Simulation summary

1. BiTeI (P63mc), sheet, 1 layer: r²SCAN+D3(BJ) cleaving energy 0.24 J m⁻²
2. cuprostibite (Cu2Sb), neutral Cu-site vacancy (9-fold site), supercell of 24 atoms, under antimony-rich conditions: DFT (r2SCAN) (remark: doubtful: it includes the strain energy of another functional's geometry) formation energy 0.20 eV
3. stishovite (SiO2), (100) slab, 4.2 Å thin film: DFT-PBEsol E_vac − E_CBM 4.29 eV [observed: SiO2 (amorphous): electron affinity 0.9 eV (300 K, approximate)]
4. rhombohedral InGaMgO4 (indium gallium magnesium oxide) (R3m, rhombohedral), (11-20) slab, 5.0 Å thin film: PBE0 valence band maximum below the vacuum level 7.11 eV
5. Mn3Fe2RuAs3 (Amm2): DFT (r2SCAN) net magnetization 1.54 Bohr magnetons per atom
6. (110) tetragonal ordered Sc0.5Al0.5N surface (P4/mmm, tetragonal), 10.7 Å thin film: DFT (LDA) calculated bandgap 1.17 eV
7. monoclinic Na2ZnSnO4 (sodium zinc tin oxide) (C2/m, monoclinic), (010) slab, 7.9 Å thin film: PBEsol+D3 valence band maximum below the vacuum level 4.22 eV
8. Ni-Cu compound NiCu, (001) surface slab, slab thickness ca. 8 Å, Miller indices {311} referred to the underlying cubic lattice: DFT (LDA) vacuum work function 5.02 eV